First-principles data

rhombohedral Au<sub>6</sub>Zn<sub>8</sub>Ga (R-3), (0001) face, t<sub>film</sub> = 10.7 Å; HSE06; electronic DOS in a window of about ±0.2 eV centered on the Fermi energy 0.311 states/eV per atom
CoRh<sub>2</sub>Te<sub>4</sub>, film, in (001) orientation,, about 12 Å thick, orientation given in the ordered crystal's axes, with selenium in place of the outermost tellurium; r2SCAN; electronic DOS in a window of about ±0.2 eV centered on the Fermi energy 0.703 states/eV per atom
orthorhombic Pd<sub>5</sub>NiGeSi<sub>2</sub> (Amm2), (010) face, t<sub>film</sub> = 16.9 Å; HSE03; electronic DOS in a window of about ±0.2 eV centered on the Fermi energy 0.173 states/eV per atom
NiPo (P63/mmc), (10-10) surface, 14.4 Å film; LDA; electronic DOS in a window of about ±0.2 eV centered on the Fermi energy 0.693 states/eV per atom
tetragonal YScSb (P4/nmm), (100) face, t<sub>film</sub> = 4.3 Å; HSE03; electronic DOS in a window of about ±0.2 eV centered on the Fermi energy 1.169 states/eV per atom
orthorhombic ScNiCu (Cmcm), (100) face, t<sub>film</sub> = 3.9 Å; LDA; electronic DOS in a window of about ±0.2 eV centered on the Fermi energy 0.691 states/eV per atom
tetragonal tetratantalum hafnium pentacarbide (I4/m), (100) face, t<sub>film</sub> = 10.6 Å; PBEsol; electronic DOS in a window of about ±0.2 eV centered on the Fermi energy 0.373 states/eV per atom
orthorhombic Zr<sub>2</sub>ZnAl (Amm2); LDA; electronic DOS in a window of about ±0.2 eV centered on the Fermi energy 1.200 states/eV per atom; ⟨v<sub>F</sub>⟩ 2.848 10⁵ m/s